Computed values

When TlTeS [P1] (+1.5% (001) biaxial strain) is calculated with DFT (r2SCAN), the calculated energy gap is 1.16 eV.

When Sc2NiAs [Amm2] (-3% biaxial strain in the (001) plane) is calculated with WC, the calculated energy gap is 0.00 eV.